{"formula": "AuAl", "sg": "Pnma", "xc": "PET-OMAD-S (machine-learned potential)", "volume per atom [A^3/atom]": 17}
{"formula": "YHBrI", "sg": "P63mc", "case": "sheet, 4 layers", "xc": "HSE06+D3", "calculated min. direct gap [eV]": 3.887}
{"formula": "MnCo2Al3", "sg": "P4/mmm", "xc": "PBEsol", "formation energy per atom [eV/atom]": -0.5}
{"formula": "MgPd7As2Te2", "sg": "I4/mmm", "case": "Se substituting for Te, 1 in 4", "xc": "HSEsol", "electronic DOS in a window of about ±0.4 eV centered on the Fermi energy [states/eV per atom]": 0.324}
{"formula": "Li2MgIn", "sg": "Fm-3m", "case": "(110) surface, 9.4 Å film", "xc": "HSE12s+SOC", "calculated E_gap [eV]": 0.0}
{"formula": "Ca2Pd", "sg": "P31m", "case": "Ni_Pd (site 2 of 2), 1 out of 9", "xc": "r²SCAN", "ΔE_sub [eV]": 1.7}
{"formula": "CeRh2Sn2", "sg": "P4/nmm", "xc": "PBEsol", "volume per atom [A^3/atom]": 21}
{"formula": "K4AgAuP2", "sg": "C2/m", "case": "neutral P vacancy, 32-atom cell", "xc": "PBEsol", "remark": "doubtful", "total spin magnetic moment of the cell [μ_B]": 0.333, "largest atomic spin magnetic moment [μ_B]": 0.018}